Computed values

When H diffusion along the (10-11)[1-210] symmetric tilt grain boundary in hcp Ru is calculated with RPBE (remark: the same calculation in r2SCAN missed its lab check), the energy of H in the substitutional position above its ground-state configuration there is 1.49 eV and the energy difference between interstitial H and the most stable state of H there is 0.00 eV. We ran r²SCAN on in-plane diffusion of H in the Σ = 7 (321)[-111] symmetric tilt grain boundary of Rh (fcc) (remark: this method missed its lab check) and found that its energy of H in the substitutional position above its ground-state configuration there is 0.79 eV and its energy difference between interstitial H and the most stable state of H there is 0.00 eV. When H diffusion along the coincidence interface of Rh(111) with Ti-terminated TiN(111) (matched at 16:13 surface cells, rotated by 13.9°, TiN strained by -0.4% and -0.4%) is calculated with RPBE (remark: the same calculation in r2SCAN missed its lab check; an idealized interface), the energy of H in the substitutional position above its ground-state configuration there is 1.20 eV and the energy difference between interstitial H and the most stable state of H there is 0.00 eV.